At the r²SCAN level, monoclinic Li<sub>3</sub>YSc<sub>2</sub>Se<sub>6</sub> in C2/m shows an energy above hull of 6 meV/atom, a cohesive energy of 4.54 eV/atom and a density of 4.33 g/cm³.

According to r²SCAN+U, rhombohedral CsCo<sub>2</sub>PuBr<sub>8</sub> in R-3 has a volume of 34.5 Å³ per atom.

At the r²SCAN level, orthorhombic PbSbO<sub>2</sub>At in Cmcm shows an electrons per atom (filled shells, Pb 6s) of 1.9, a band centre from the valence band top (filled shells, Pb 6s) of -6.92 eV, an electrons per atom (filled shells, Pb 6p) of 1.1, a band centre from the valence band top (filled shells, Pb 6p) of -3.42 eV, an electrons per atom (filled shells, Sb 5s) of 1.6 and a band centre from the valence band top (filled shells, Sb 5s) of -7.05 eV.

At the r²SCAN level, tetragonal Nb<sub>2</sub>CuZn in P4/mmm shows a mean Bader charge (Nb) of 0.65 e, a mean Bader charge (Cu) of -0.73 e and a mean Bader charge (Zn) of -0.56 e.

According to r²SCAN, monoclinic La<sub>2</sub>RuZn in P2<sub>1</sub>/m has a mean Bader charge (La) of 1.13 e, a mean Bader charge (Ru) of -1.54 e and a mean Bader charge (Zn) of -0.72 e.

At the r²SCAN level, orthorhombic ZrCoGe<sub>3</sub> in Pbcm shows a states at the Fermi level of 0.43 per eV per atom.

At the r²SCAN level, La2Sc2Sn2O in I4/mmm shows a permittivity at 633 nm (ε1) of 2.7 and a permittivity at 633 nm (ε2) of 15.

At the r²SCAN level, monoclinic Pd<sub>6</sub>CuTe in C2/m shows a states at Fermi level with spin-orbit coupling of 0.43 per eV per atom.

According to HSE06, orthorhombic TlAgHg<sub>2</sub>F<sub>8</sub> in Pmmm has a calculated band gap of 0.28 eV.

At the r²SCAN level, tetragonal SrRhPdSn<sub>2</sub> in I-4m2 shows an interband ε2 (0.5 eV) of 70, an interband ε2 (0.75 eV) of 31, an interband ε2 (1 eV) of 16, an interband ε2 (1.25 eV) of 11, an interband ε2 (1.5 eV) of 12 and an interband ε2 (2 eV) of 7.7.

According to HSE06, orthorhombic Na<sub>3</sub>RhH<sub>4</sub> in Cmcm has a calculated least direct gap of 1.55 eV and a calculated band gap with spin-orbit coupling of 1.47 eV.

According to r²SCAN, trigonal Mn<sub>2</sub>Ni<sub>4</sub>Zn<sub>3</sub> in P-3m1 has a bulk modulus of 152 GPa.